Simulation summary

Formula & Space group & Theory & Volume [Å³/atom] \\
\hline
magnesium cobalt manganese oxide MgCoMn$_{3}$O$_{8}$ & R-3m & PBE+U & 11.4 \\